Computed values

Calculations on Sc3Pd2Al3Si (P31m) with r²SCAN-L yield a density of states within about 0.4 eV of the Fermi level of 0.479 states/eV per atom.